With r2SCAN meta-GGA, we obtain for monoclinic GaAuCa$_{4}$ (#15) a reflectance at a wavelength of 450 nm of 61 %, a reflectance at a wavelength of 550 nm of 66 %, a reflectance at a wavelength of 633 nm of 66 % and a reflectance at a wavelength of 650 nm of 65 %.
Calculations on antiperovskite Nd₃InC with r2SCAN meta-GGA yield a reflectance at a wavelength of 450 nm of 54 %, a reflectance at a wavelength of 550 nm of 49 %, a reflectance at a wavelength of 633 nm of 49 % and a reflectance at a wavelength of 650 nm of 49 %.
Calculations on Mg2GaAl9 (P4/mmm) with r2SCAN meta-GGA yield a reflectance at a wavelength of 450 nm of 90 %, a reflectance at a wavelength of 550 nm of 89 %, a reflectance at a wavelength of 633 nm of 87 % and a reflectance at a wavelength of 650 nm of 85 %.
Calculations on Pt2AgSi4 (R-3m) with r2SCAN meta-GGA yield a reflectance at a wavelength of 450 nm of 41 %, a reflectance at a wavelength of 550 nm of 50 %, a reflectance at a wavelength of 633 nm of 55 % and a reflectance at a wavelength of 650 nm of 57 %.
With r²SCAN+rVV10, we obtain for monoclinic ZrPd$_{2}$Se$_{3}$ (#11) a reflectance at a wavelength of 450 nm of 36 %, a reflectance at a wavelength of 550 nm of 31 %, a reflectance at a wavelength of 633 nm of 27 % and a reflectance at a wavelength of 650 nm of 27 %.
Calculations on tetragonal GaNi$_{3}$ (#139) with r2SCAN meta-GGA yield a reflectance at a wavelength of 450 nm of 57 %, a reflectance at a wavelength of 550 nm of 65 %, a reflectance at a wavelength of 633 nm of 68 % and a reflectance at a wavelength of 650 nm of 68 %.
Calculations on rhombohedral GaAu$_{6}$Sr$_{2}$Si (#166) with r2SCAN meta-GGA yield a reflectance at a wavelength of 450 nm of 50 %, a reflectance at a wavelength of 550 nm of 59 %, a reflectance at a wavelength of 633 nm of 64 % and a reflectance at a wavelength of 650 nm of 64 %.
With r2SCAN meta-GGA, we obtain for rhombohedral ordered ScHf$_{0.25}$Zr$_{0.75}$N$_{2}$ (#166) a reflectance at a wavelength of 450 nm of 9 %, a reflectance at a wavelength of 550 nm of 66 %, a reflectance at a wavelength of 633 nm of 85 % and a reflectance at a wavelength of 650 nm of 87 %.
With r2SCAN meta-GGA, we obtain for monoclinic Y$_{6}$GeP$_{2}$S$_{3}$ (#12) a reflectance at a wavelength of 450 nm of 26 %, a reflectance at a wavelength of 550 nm of 26 %, a reflectance at a wavelength of 633 nm of 27 % and a reflectance at a wavelength of 650 nm of 27 %.
With r2SCAN meta-GGA, we obtain for orthorhombic WNb$_{2}$Ta$_{3}$ (#74) a reflectance at a wavelength of 450 nm of 49 %, a reflectance at a wavelength of 550 nm of 46 %, a reflectance at a wavelength of 633 nm of 51 % and a reflectance at a wavelength of 650 nm of 53 %.
With r2SCAN meta-GGA, we obtain for rhombohedral In$_{17}$Ba$_{2}$ (#166) a reflectance at a wavelength of 450 nm of 83 %, a reflectance at a wavelength of 550 nm of 81 %, a reflectance at a wavelength of 633 nm of 81 % and a reflectance at a wavelength of 650 nm of 81 %.
With r2SCAN meta-GGA, we obtain for tetragonal SnZn$_{4}$Au$_{5}$ (#123) a reflectance at a wavelength of 450 nm of 78 %, a reflectance at a wavelength of 550 nm of 82 %, a reflectance at a wavelength of 633 nm of 80 % and a reflectance at a wavelength of 650 nm of 80 %.
With r2SCAN meta-GGA, we obtain for Mg5Au4Bi (P4/mmm) a reflectance at a wavelength of 450 nm of 81 %, a reflectance at a wavelength of 550 nm of 85 %, a reflectance at a wavelength of 633 nm of 85 % and a reflectance at a wavelength of 650 nm of 84 %.
With r2SCAN meta-GGA, we obtain for tetragonal Al$_{2}$Rh$_{2}$La (#139) a reflectance at a wavelength of 450 nm of 57 %, a reflectance at a wavelength of 550 nm of 55 %, a reflectance at a wavelength of 633 nm of 52 % and a reflectance at a wavelength of 650 nm of 52 %.
With r2SCAN meta-GGA, we obtain for Ba2IrPtGe (P4/nmm) a reflectance at a wavelength of 450 nm of 34 %, a reflectance at a wavelength of 550 nm of 35 %, a reflectance at a wavelength of 633 nm of 34 % and a reflectance at a wavelength of 650 nm of 34 %.
Calculations on tetragonal Al$_{4}$Pd$_{2}$Ca (#136) with r2SCAN meta-GGA yield a reflectance at a wavelength of 450 nm of 59 %, a reflectance at a wavelength of 550 nm of 65 %, a reflectance at a wavelength of 633 nm of 67 % and a reflectance at a wavelength of 650 nm of 67 %.
Calculations on hexagonal Pt$_{2}$CaSi (#180) with r2SCAN meta-GGA yield a reflectance at a wavelength of 450 nm of 46 %, a reflectance at a wavelength of 550 nm of 41 %, a reflectance at a wavelength of 633 nm of 43 % and a reflectance at a wavelength of 650 nm of 46 %.
Calculations on ScAuSb2 (Cm) with r2SCAN meta-GGA yield a reflectance at a wavelength of 450 nm of 52 %, a reflectance at a wavelength of 550 nm of 59 %, a reflectance at a wavelength of 633 nm of 63 % and a reflectance at a wavelength of 650 nm of 63 %.
Calculations on orthorhombic V$_{6}$YGe$_{6}$ (#71) with r2SCAN meta-GGA yield a reflectance at a wavelength of 450 nm of 43 %, a reflectance at a wavelength of 550 nm of 45 %, a reflectance at a wavelength of 633 nm of 47 % and a reflectance at a wavelength of 650 nm of 48 %.
Calculations on tetragonal Ni$_{2}$BaSi$_{2}$ (#139) with r2SCAN meta-GGA yield a reflectance at a wavelength of 450 nm of 35 %, a reflectance at a wavelength of 550 nm of 43 %, a reflectance at a wavelength of 633 nm of 61 % and a reflectance at a wavelength of 650 nm of 63 %.
With r2SCAN meta-GGA, we obtain for MgRhZn4 (F-43m) a reflectance at a wavelength of 450 nm of 53 %, a reflectance at a wavelength of 550 nm of 54 %, a reflectance at a wavelength of 633 nm of 41 % and a reflectance at a wavelength of 650 nm of 40 %.
With r2SCAN meta-GGA, we obtain for V2RhC (P63/mmc) a reflectance at a wavelength of 450 nm of 60 %, a reflectance at a wavelength of 550 nm of 69 %, a reflectance at a wavelength of 633 nm of 68 % and a reflectance at a wavelength of 650 nm of 69 %.
Calculations on tetragonal Ga$_{7}$PdSr$_{2}$ (#115) with r2SCAN meta-GGA yield a reflectance at a wavelength of 450 nm of 58 %, a reflectance at a wavelength of 550 nm of 61 %, a reflectance at a wavelength of 633 nm of 57 % and a reflectance at a wavelength of 650 nm of 56 %.
Calculations on tetragonal Sc$_{2}$Gd$_{2}$Ge$_{2}$O (#139) with r2SCAN meta-GGA yield a reflectance at a wavelength of 450 nm of 40 %, a reflectance at a wavelength of 550 nm of 42 %, a reflectance at a wavelength of 633 nm of 45 % and a reflectance at a wavelength of 650 nm of 45 %.
Calculations on Sr2Mg5Al5 (Pmmm) with r2SCAN meta-GGA yield a reflectance at a wavelength of 450 nm of 68 %, a reflectance at a wavelength of 550 nm of 66 %, a reflectance at a wavelength of 633 nm of 66 % and a reflectance at a wavelength of 650 nm of 67 %.
Calculations on trigonal Pt$_{2}$LaCaSi$_{2}$ (#164) with r2SCAN meta-GGA yield a reflectance at a wavelength of 450 nm of 46 %, a reflectance at a wavelength of 550 nm of 57 %, a reflectance at a wavelength of 633 nm of 57 % and a reflectance at a wavelength of 650 nm of 57 %.
With r2SCAN meta-GGA, we obtain for tetragonal Al$_{2}$Mo$_{2}$Hf (#127) a reflectance at a wavelength of 450 nm of 51 %, a reflectance at a wavelength of 550 nm of 48 %, a reflectance at a wavelength of 633 nm of 46 % and a reflectance at a wavelength of 650 nm of 47 %.
Calculations on tetragonal AuRh$_{4}$Ca$_{2}$Sb$_{3}$ (#115) with r2SCAN meta-GGA yield a reflectance at a wavelength of 450 nm of 49 %, a reflectance at a wavelength of 550 nm of 50 %, a reflectance at a wavelength of 633 nm of 52 % and a reflectance at a wavelength of 650 nm of 53 %.
With r²SCAN+rVV10, we obtain for Na2CuSb2 (C2/m) a reflectance at a wavelength of 450 nm of 40 %, a reflectance at a wavelength of 550 nm of 34 %, a reflectance at a wavelength of 633 nm of 39 % and a reflectance at a wavelength of 650 nm of 39 %.
With r²SCAN+rVV10, we obtain for Co2AsTe2 (P63/mmc) a reflectance at a wavelength of 450 nm of 48 %, a reflectance at a wavelength of 550 nm of 44 %, a reflectance at a wavelength of 633 nm of 52 % and a reflectance at a wavelength of 650 nm of 53 %.
With r2SCAN meta-GGA, we obtain for monoclinic Hf$_{6}$C$_{3}$O$_{2}$N (#12) a reflectance at a wavelength of 450 nm of 39 %, a reflectance at a wavelength of 550 nm of 69 %, a reflectance at a wavelength of 633 nm of 71 % and a reflectance at a wavelength of 650 nm of 72 %.
Calculations on rhombohedral RhLi$_{6}$KO$_{6}$ (#166) with r2SCAN meta-GGA yield a reflectance at a wavelength of 450 nm of 6 %, a reflectance at a wavelength of 550 nm of 14 %, a reflectance at a wavelength of 633 nm of 24 % and a reflectance at a wavelength of 650 nm of 24 %.